Calculated properties

We ran DFT-r2SCAN on a (001)-oriented surface of ZnO in Pnma (7.8-Å-thick slab) and found that its ionization potential (IP) is 5.4 eV. Experiment gives ZnO (P63mc) an ionisation energy of 7.4 eV.
We ran DFT-HSE06 on the point defect Ni_Li (3-fold site) in Li2O in Pnma (substituted fraction x = 1/32) and found that its length of lattice vector a is 5.070 Å, its lattice parameter b is 3.069 Å, its length of lattice vector c is 5.882 Å, its average distance from the dopant site to its 3 nearest neighbors is 2.169 Å and its ΔV/V (per-atom volumes) is 1.142 %.
We ran DFT-PBEsol on a (11-20)-oriented surface of MgAu2ZnAl in P3m1 (6.7-Å-thick slab) (remark: doubtful) and found that its density of electronic states g(E) within roughly 0.2 eV on either side of the Fermi level is 0.284 states/eV per atom.
When the point defect Ba_La in LaLuO3 in Pnma (substituted fraction x = 1/8) is calculated with DFT-r2SCAN, the length of lattice vector a is 6.005 Å, the lattice parameter b is 8.387 Å, the length of lattice vector c is 5.852 Å, the average distance from the dopant site to its 8 nearest neighbors is 2.841 Å and the ΔV/V (per-atom volumes) is 0.687 %.
When a (11-20)-oriented surface of Co3Al4 in R3m (5.4-Å-thick slab) is calculated with HISS (remark: doubtful: it includes the strain energy of another functional's geometry), the surface energy σ is 1.5 J m-2.
We ran HSEsol on a (110)-oriented surface of Pt3Pd2 in I4/mmm (5.8-Å-thick slab) and found that its theoretical band gap E_g is 0.0 eV.
When a (100)-oriented surface of Au2Cu13 in P-1 (10.7-Å-thick slab) is calculated with DFT-HSE06, the density of electronic states g(E) within roughly 0.2 eV on either side of the Fermi level is 0.203 states/eV per atom.
We ran DFT-HSE06 on the neutral point defect Al_Ga (site 2 of 3) in In2Ga3Al3N8 in Cm (32-atom host supercell, chemical potentials taken from the elemental phases) (remark: doubtful: it includes the strain energy of another functional's geometry) and found that its defect formation enthalpy ΔH_f is -1.8 eV.
We ran DFT-r2SCAN on the neutral point defect V_Se (next to 6 Pb) in Pb5SnS4Se2 in Pm (24-atom simulation cell) and found that its mean outward relaxation of the nearest neighbours around the defect is -0.121 Å.
When Rb3NbSe3Te in Cmc21 is calculated with DFT-PBEsol, the formation energy per atom is -1.0 eV atom⁻¹.
When In substituting for Y in YCuSe2 in P21/c (1 in 8) is calculated with DFT-r2SCAN, the theoretical largest gap near E_F is 0.651 eV and the theoretical energy separation between the highest filled and lowest empty states is 0.651 eV.
When Pt2NiCu4 in C2/m is calculated with DFT-r2SCAN, the density of electronic states g(E) within roughly 0.4 eV on either side of the Fermi level is 0.604 states/eV per atom.
We ran DFT-PBEsol on SrV2O6 in C2/c and found that its lowest zone-center optical phonon frequency (negative if imaginary) is 27.03 cm^-1.
We ran DFT-r2SCAN on As substituting for Ge in Hf2Ti2GeSi7 in C2 (1 in 4) and found that its substitutional energy is -0.4 eV.
We ran DFT-r2SCAN on the point defect In_Pb (site 1 of 2) in NaScPb2O6 in R3 (substituted fraction x = 1/6) and found that its length of lattice vector a is 5.570 Å, its length of lattice vector c is 14.78 Å, its average distance from the dopant site to its 6 nearest neighbors is 2.177 Å and its ΔV/V (per-atom volumes) is -0.326 %.
When Mg2Pd3As2 in C2/m is calculated with DFT-r2SCAN, the density of electronic states g(E) within roughly 0.4 eV on either side of the Fermi level is 0.360 states/eV per atom.
We ran BLYP on Sc2FeAu in P4/mmm and found that its density of electronic states g(E) within roughly 0.4 eV on either side of the Fermi level is 0.624 states/eV per atom.
When the (11-20) surface of TaSnSe2 in P-6m2 (10.2 Å film) is calculated with DFT-PBEsol, the workfunction is 4.2 eV.
When the (101) surface of Ru2Al3 in I4/mmm (9.0 Å film) is calculated with mTASK, the density of electronic states g(E) within roughly 0.2 eV on either side of the Fermi level is 0.291 states/eV per atom.
We ran HISS+SOC on the neutral point defect V_S in CaLaCuSSe2 in Cmcm (36-atom simulation cell) and found that its theoretical largest gap near E_F is 1.028 eV and its theoretical energy separation between the highest filled and lowest empty states is 0.865 eV.
We ran HISS on In2AlAs3 in P63mc and found that its theoretical band gap E_g is 1.3 eV.
When Ta2WMn in Pmma is calculated with DFT-PBEsol, the volume is 15 Å³/atom.
When a neutral Ru vacancy (next to 8 Si) in Ru8GeSi7 in P4/mmm (32-atom cell) is calculated with MGGAC, the density of electronic states g(E) within roughly 0.4 eV on either side of the Fermi level is 0.239 states/eV per atom.
When IrNiCu4Ag in Cm is calculated with MACE-MPA-0 (machine-learned potential), the excess enthalpy over a mechanical mixture of Cm IrNiCu5 and Cm IrNiAg5 is 47.88 meV/atom.
When Pb6SSe3Te2 in C2/m is calculated with DFT-PBEsol, the K_0 is 50 GPa.
When a freestanding sheet of AlGeTe3 in Cmc21 (N = 2 layers) is calculated with DFT (LDA), the workfunction is 5.1 eV.
We ran DFT-r2SCAN on cherepanovite (RhAs) and found that its theoretical band gap E_g is 0.0 eV. As measured, it has a band gap of 0 eV (B31, a metal, no gap).
We ran MACE-MPA-0 (machine-learned potential) on a (10-10)-oriented surface of GdPt2In in P63/mmc (3.9-Å-thick slab) and found that its surface energy σ is 1.5 J m-2.
We ran TM on the neutral point defect O_i in TiMo6Al in C2/m (24-atom simulation cell) and found that its density of electronic states g(E) within roughly 0.4 eV on either side of the Fermi level is 0.647 states/eV per atom.
When the point defect Zn_In in rocksalt InTe (substituted fraction x = 1/16) is calculated with DFT (LDA), the density of electronic states g(E) within roughly 0.4 eV on either side of the Fermi level is 0.419 states/eV per atom.
When the (110) surface of Fe5Ir in P4/mmm (7.9 Å film) is calculated with HISS, the magnetization M is 2.7 μB per atom.
When the point defect Mo_Al (next to 8 Al and 4 Ti) in r-TiAl2 (substituted fraction x = 1/16) is calculated with DFT-HSE06 (remark: doubtful: it includes the strain energy of another functional's geometry), the substitutional energy is 0.6 eV.